DFT results

Compound; Functional; Remark; ΔrH(298 K) [eV]
the reaction Mo((CH3)3CN)2(N(CH3)2)2(g) + 16/3 O3(g) → Mo(s) + 12 CO(g) + 15 H2(g) + 4 NO(g); ωB97M-V with measured sublimation enthalpies; this method missed its lab check; -18.50
Ru(PF3)5 (g) + 5 N2O (g) = Ru (s) + 5 POF3 (g) + 5 N2 (g); CCSD(T) with measured sublimation enthalpies; -; -17.57